At the hybrid DFT (HSE06) level, Y2NCl3 (C2/c) shows a calculated Eg of 4.98 eV. At the r2SCANh level, Mg3ZnS4 (P63mc) shows a calculated Eg of 4.22 eV.